Calculated properties

DFT-LDA run on bilayer of ZrSSe (S-Zr-Se from the bottom) on ZrSSe (Se-Zr-S from the bottom) in AcB CbA stacking, sites lettered from the bottom, anions in capitals (remark: not checked against measurements) finished: distance from the top atomic plane of the lower layer to the bottom atomic plane of the upper layer = 2.960 Å, interlayer shear mode of rigid layers = 7.2 cm^-1, interlayer breathing mode frequency in the rigid-layer approximation = 33.7 cm^-1
G0W0@ωB97X-D3(BJ)//ωB97X-D3(BJ) run on gaseous SiEt2, name: diethylsilicon (remark: not checked against measurements) finished: electron binding energy of occupied level 11, numbered downward from the highest with degenerate levels taken together = 20.8 eV, electron binding energy of occupied level 12, numbered downward from the highest with degenerate levels taken together = 24.1 eV
r2SCAN meta-GGA run on amorphous gallium zinc oxide with an atomic Ga:Zn ratio of 1:5, Zn atom (bonded to 4 O; 3.00 Å from the defect) at an O vacancy with one H 2.1 Å away (charge -1; as H on metal; the missing O was bonded to 1 Ga and 2 Zn; the metals nearest to the vacant site are Ga at 1.4 Å, Zn at 1.7 Å, Zn at 1.7 Å, Zn at 2.9 Å and Ga at 3.2 Å) (remark: such values missed their lab check; a learned potential made the glass; metals trap two of the electrons, and in HSE06 such forms are almost never as stable as charge +1; the sign means little, as η is near 1) finished: ⁶⁷Zn quadrupole coupling constant (C_Q) = 20.1 MHz, quadrupolar asymmetry = 0.96
HSE06+D3(BJ) run on interstitial H near the interface of h-BN on monolayer WSe2, 0.5 Å into the monolayer WSe2 from interface 2, bonded to 1 N at charge +1, bonded to 1 B at charge -1 (remark: one site in one model; includes a wider rearrangement of the stack; not converged with the cell's size; this method missed its lab check; includes rebonding) finished: ΔQ (+1/-1) = 2.7 amu^½ Å
HSE06 (partly with r2SCAN force constants) + T-matrix and Boltzmann transport run on monoclinic HfO2 (P21/c), Se incorporated on the O sublattice, threefold O site, neutral, Se relaxed off the site, 1e20 defects/cm³ (remark: the same calculation in r2SCAN missed its lab check; the host's anharmonic force constants fit less well than usual) finished: mode-averaged phonon scattering rate at 1.5 THz due solely to defect-induced mass disorder = 0.19 ns⁻¹, mode-averaged phonon scattering rate at 2 THz due solely to defect-induced mass disorder = 0.82 ns⁻¹, mode-averaged phonon scattering rate at 3 THz due solely to defect-induced mass disorder = 20 ns⁻¹, mode-averaged phonon scattering rate at 4 THz due solely to defect-induced mass disorder = 14 ns⁻¹, mode-averaged phonon scattering rate at 6 THz due solely to defect-induced mass disorder = 28 ns⁻¹, mode-averaged phonon scattering rate at 8 THz due solely to defect-induced mass disorder = 41 ns⁻¹
PBEsol ΔSCF on r2SCAN+rVV10 geometries run on Cu2O(111) (clean surface), Si atom (in C3H9Si; bonded to 3 C, and to O of the surface) of reacted SiHMe3 (split into C3H9Si (on O) and OH (with O from the slab, with no bond to the surface)), coverage 0.81 per nm² (remark: its lab check passed, but had no case like this; another termination may be more stable; the surface is metastable, as it has a lower form; includes a rearrangement of the slab; other products may be lower) finished: binding energy Eb of the silicon 2p3/2 level with respect to the vacuum level of the surface without adsorbates (calibrated to one measured line) = 106.43 eV
HSE06 hybrid DFT run on near-interface Ge vacancy in Al2O3/Ge(001), 3.3 Å into the Ge from interface 1, the upper (001) face of Ge against Al2O3, at a site bonded to 4 Ge, Fermi level at the VBM of Ge, against Ge (remark: one site in one model; not converged with the cell's size; not checked against measurements) finished: defect formation energy in charge state -2 = 2.69 eV, defect formation energy in charge state -3 = 3.41 eV, defect formation energy in charge state -4 = 4.40 eV
ωB97M-V/SMD//B3LYP-D4 run on reaction SiF3(CH2CH3) + HF → CH3(CH3) + SiF4 in aqueous solution, undissociated molecules at 1 mol/L in pure water, no explicit solvent (remark: checked against only a few measurements; the continuum hydrates HF too weakly) finished: Gibbs free energy of reaction at 25 °C = -101.2 kJ/mol, electronic reaction energy = -98.8 kJ/mol
PBE0-D3(BJ)/SMD//B3LYP-D4 run on reaction of F⁻ with Si(OH)3-C6H5 in water that breaks the Si-C bond (cluster model of an as-made or post-plasma low-k film), 3 further explicit waters, etchant at 1 mol/L, associative path (remark: this method missed its lab check) finished: Gibbs free energy of the reactant complex relative to the separated reactants at 25 °C = 13.9 kJ/mol, activation free energy from the separated reactants to the first transition state (Si–F bond formation) at 25 °C = 53.5 kJ/mol, relative Gibbs energy of the intermediate adduct (25 °C, separated reactants taken as zero) = 38.6 kJ/mol, ΔG(25 °C) for separated reactants → TS2 (2 H transfers accompanying Si–C cleavage) = 133.4 kJ/mol, ΔGPC relative to isolated reactants (T = 25 °C) = -65.3 kJ/mol
r2SCAN meta-GGA run on amorphous In-Zn oxide (In:Zn = 1:5), O atom (bonded to 1 In and 3 Zn; 2.86 Å from the defect) at interstitial H (charge -1; as a hydroxyl; nearest metals Zn at 2.3 Å, Zn at 2.3 Å, Zn at 2.5 Å, Zn at 2.5 Å and In at 2.6 Å) (remark: not checked against measurements; a learned potential made the glass; it may ionize in a larger cell; metals trap two of the electrons, and in HSE06 such forms are almost never as stable as charge +1; without the cell's charged background, about 0.2 eV higher per unit of positive charge; with the core hole its sign may differ) finished: O 1s XPS binding energy shift (initial-state approximation) referenced to the mean of all O sites in the defect-free film = -0.17 eV, initial-state O 1s core-level binding energy shift relative to the same atom in the defect-free structure = -0.20 eV
r2SCAN with a full core hole run on a-InGaZnO4 (cooling rate 270 K/ps), O atom (neighbours Ga at 1.83 Å (which has 4 O), Zn at 1.89 Å (4 O), Ga at 1.92 Å (5 O)), defect-free, quenched sample 8, 1 eV broadening, energy scale calibrated to ZnO's measured peak (remark: such values missed their lab check; a learned potential made the glass) finished: X-ray absorption onset E_onset at the O K edge (0.25 Mb criterion) = 532.51 eV, spectral centroid Ec of the oxygen K-edge absorption in the range 528 to 548 eV = 538.89 eV, energy of the 1st of 4 peaks in the oxygen K-edge X-ray absorption spectrum = 534.8 eV, O K-edge photoabsorption peak location (no. 2 of 4) = 537.8 eV, energy of the 3rd of 4 absorption maxima at the oxygen K edge = 540.3 eV, photon energy of the 4th of 4 absorption maxima at the oxygen K edge = 544.4 eV
r2SCAN meta-GGA run on a-In–Ga–Zn–O with cation ratio In:Ga:Zn = 3:1:1, In atom (bonded to 6 O; to 5 O without the defect; 1.97 Å from the defect) at an O vacancy (charge +2; the missing O was bonded to 2 In and 2 Zn; nearest metals In at 2.0 Å, In at 2.2 Å, Zn at 2.6 Å, Zn at 2.9 Å and Zn at 3.1 Å) (remark: such values missed their lab check, which had only other elements; a learned potential made the glass; includes a lasting rearrangement of the glass) finished: ¹¹⁵In nuclear quadrupole coupling constant (C_Q) = 178 MHz, quadrupolar asymmetry = 0.23
LDA on r2SCAN+rVV10 geometries run on Ta in place of Hf paired with N in place of O at the 180° domain wall on (100) in polar orthorhombic (Pca21) HfO2, with the tetragonal pattern reversed and the polar layers in register, charge 0, defect at (0, 0, 0) and (0.25, -0.25, 0.25) of the non-polar parent's cell, 3-fold O site, one defect per 51 Å² of wall (remark: not checked against measurements; the wall slides freely from some places) finished: Eb to the domain wall (positive if attractive) = 0.073 eV
RPBE//rev-vdW-DF2 run on surface reaction Ni(CO)4(a) → Ni(CO)3(a) + CO(a) on Si-terminated NiSi2(111) with Ni preadsorbed at 15.6 atoms nm⁻², 1.15 nm² cell (remark: the saddle is mainly another motion than the bond's breaking; it binds differently on the clean surface) finished: TS energy shift, covered minus clean surface, gas-referenced = -0.95 eV
B2GP-PLYP-D3(BJ)//ωB97X-D3(BJ) run on gas-phase dissociative ionization e⁻ + Hf(MeCp)(NMe2)3 → Hf(MeCp)(NMe2)2 + NMe2⁺ (rearranged) + 2 e⁻ (remark: not checked against measurements) finished: thermochemical threshold at 0 K = 9.73 eV
PBEsol on HSE06 geometries run on wurtzite GaN (P63mc), Cr on Ga's site, charge -1, spin 2, about C3v symmetry finished: spin population summed over all Cr atoms = 3.41 electrons, spin population summed over all Ga atoms = 0.25 electrons, spin population summed over all N atoms = 0.34 electrons